Task: estimate the HSE06 result for orthorhombic RuRh<sub>3</sub>Al<sub>4</sub> [Pmmm].
Answer: average volume per atom 13.0 Å³/atom

Task: estimate the MS-B86bl result for tetragonal BaMgZnGa<sub>2</sub> [I-4m2] (+1% strain applied along the [110] axis).
Answer: density of states N(E) averaged over approximately E<sub>F</sub> ± 0.2 eV 0.436 states/eV per atom

Q: What does OFR2 give for tetragonal CGe<sub>3</sub> [P-4m2]?
A: The density of states N(E) averaged over approximately E<sub>F</sub> ± 0.2 eV is 0.075 states/eV per atom.

Task: estimate the r2SCAN result for orthorhombic InGa<sub>2</sub>P<sub>3</sub> [C222<sub>1</sub>].
Answer: average volume per atom 22.0 Å³/atom

Q: What does rMS-RPBEl give for Al5Sb3Te3 [Pmm2]?
A: The calculated E<sub>g</sub> (direct) is 1.196 eV.

Q: What does AM05 give for tetragonal TiNbO<sub>4</sub> [I-4m2] (+2% strain applied along the [001] axis)?
A: The density of states N(E) averaged over approximately E<sub>F</sub> ± 0.2 eV is 0.668 states/eV per atom, the spin polarization near the Fermi level is 60.57 %, the largest local spin magnetic moment μ<sub>spin</sub> is 0.427 μ_B, the ΔE vs. the undeformed cell is 0.854 meV per atom and the applied uniaxial stress (σ > 0 for tension) is 1.327 GPa.

Task: estimate the LMBJ result for orthorhombic GaAlSb<sub>2</sub> [Pmn2<sub>1</sub>].
Answer: effective mass of electrons 0.17 m0

Task: estimate the r2SCAN result for trigonal Hf<sub>3</sub>Ta<sub>2</sub>NbC<sub>6</sub> [P-3m1] (keeping the Ti<sub>3</sub>Ta<sub>2</sub>NbC<sub>6</sub> lattice).
Answer: average nearest-neighbour interatomic distance 2.189 angstrom and Hf-site bond length averaged over the 6 nearest neighbours 2.225 angstrom

Q: What does r2SCAN give for orthorhombic Au<sub>5</sub>Tl [Cmmm]?
A: The lowest zone-centre optic mode frequency (negative when imaginary) is 20.10 cm⁻¹.

Task: estimate the rSCAN result for In3Al2P3As2 [R3m].
Answer: calculated E<sub>g</sub> 1.11 eV

Q: What does PBEsol give for monoclinic pentalithium aluminate [P2/m] (remark: doubtful)?
A: The directional harmonic mean hole mass ⟨1/m<sub>h</sub>*⟩⁻¹ is 1.880 m0.

Task: estimate the LDA result for Cu2TeI3Br3 [P1] (remark: doubtful: this method may have relaxed the cell to another structure than the given one).
Answer: directional harmonic mean hole mass ⟨1/m<sub>h</sub>*⟩⁻¹ 0.757 m0 and max. Γ phonon freq. (computed cell) 224.8 cm⁻¹

Q: What does r2SCAN+D3(BJ) give for orthorhombic Li<sub>2</sub>H<sub>4</sub>O<sub>2</sub>BrI [Pmm2]?
A: The directional harmonic mean hole mass ⟨1/m<sub>h</sub>*⟩⁻¹ is 0.786 m0.

Task: estimate the PBEsol+D3(BJ) result for monoclinic CaSbO<sub>2</sub>Cl [P2<sub>1</sub>/m] (+2% biaxial strain parallel to (001)).
Answer: ΔE vs. the undeformed cell 3.976 meV per atom and mean in-plane stress σ<sub>∥</sub> (positive = tensile) 1.894 GPa

Q: What does LDA give for rhombohedral LiMgSeCl [R3m]?
A: The calculated E<sub>g</sub> (direct) is 2.828 eV.

Q: What does AK13 give for Ba2Cu2O3 [C2/m] (remark: doubtful)?
A: The directional harmonic mean hole mass ⟨1/m<sub>h</sub>*⟩⁻¹ is 3.887 m0.